We ran DD-PBE0 on HSE06 geometries on Nb on Zr's site next to interstitial O in monoclinic ZrO2 in P21/c (charge -2, spin 1/2, about C1 symmetry, nucleus: Nb with 8 O at 2.04 to 2.39 Å, part of the defect and with the most spin) (remark: transition-metal guests' couplings missed their lab check; the orbital term is left out, and may be large) and found that its dipolar ⁹³Nb hyperfine coupling T (A∥ = A_iso + 2T) is 97.9 MHz.
When Zr on Ta's site in amorphous Ta39Al14N47 (mean over sites) is calculated with r2SCAN (remark: not checked against measurements; a learned potential made the glass; sites were chosen for an easy hop of the host's atom), the binding energy of the solute–V_Ta pair at neighbouring sites (positive = bound) is 0.13 eV, the Em (hop into adjacent Ta vacancy) is 1.06 eV and the Ea(vacancy hop) − Ea(Ta self-hop), from barrier difference minus vacancy binding is -0.54 eV.
We ran HSE06 at r2SCAN's lattice on the silicon-vacancy pair (Si_As–V_As) in AsGa (q = 0, point group C1) and found that its mean Si–Ga distance over 4 neighbors of the defect Si atom in a 64-site cell with one k-point is 2.379 Å.
When AbC/CbA-stacked HfSSe over SnS2 (Se, Hf and S planes from the bottom up) (stacking listed bottom to top, anions in uppercase, layers strained to a common in-plane lattice constant) is calculated with rev-vdW-DF2 (remark: not checked against measurements), the electrostatic potential offset between vacuum plateaus (top minus bottom) is -33.8 mV.
We ran r2SCAN+rVV10 on the band of the Si-O stretch of OH bonded to Si (mixed with the bend of OH bonded to Si; motion of the slab's own bonds; 5 modes per cell) at the reacting site before the step O-H* + Si(nPr)Cl3 → O-Si(nPr)Cl2* + HCl on α-cristobalite SiO2(101) surface with 4.9 single silanol groups per nm² (simulation cell of 1.6 nm²) (remark: such values missed their lab check in r2SCAN+rVV10) and found that its intensity-weighted average harmonic wavenumber is 915 cm-1 and its vibrational wavenumber in the harmonic approximation with hydrogen exchanged for deuterium is 873 cm-1.
When the titanium-hydrogen pair (Ti_Al–H_i) in AlN (overall spin moment 1 μB when the defect charge is +1, 0 μB when it is 0, metastable arrangement when it is 0) is calculated with HSE06 (remark: one charge is never the lowest (negative U); a lower electronic state was found), the ΔQ (+1/0) is 2.01 amu^½ Å and the maximum ionic displacement between the +1 and 0 charge states is 0.21 Å.
We ran r2SCAN+rVV10 on Br/CoSi2(111) (Si-Co-Si trilayer termination) at 3.6 Br nm⁻², from the clean surface (cell area 1.10 nm²) (remark: from a provisional projection) and found that its avg. Br–Co ICOHP, added Br bonded to 1 Co and 1 Si is -1.05 eV, its mean Br-Co bond order ICOBI for added Br bonded to 1 Co and 1 Si is 0.20, its mean ICOHP of Br–Si pairs for added Br bonded to 1 Co and 1 Si is -4.62 eV and its mean Br–Si BO from ICOBI for added Br bound to 1 Co and 1 Si is 0.65.
We ran rev-vdW-DF2 on the elementary step Al(CH3)2F* → Al(CH3)F* + CH3* on CoAl(110) with mixed Al/Co termination (remark: this method missed its lab check) and found that its forward activation barrier from the adsorbed reactant is 0.23 eV and its transition-state energy referenced to the vapour-phase reactant is -1.02 eV.